Calculated properties

According to r²SCAN, Sr₂ScTaS₆ in P2₁/c has a bulk modulus B of 76 GPa.
At the r²SCAN level, AgF₃ in P6₁22 shows a bulk modulus B of 37 GPa.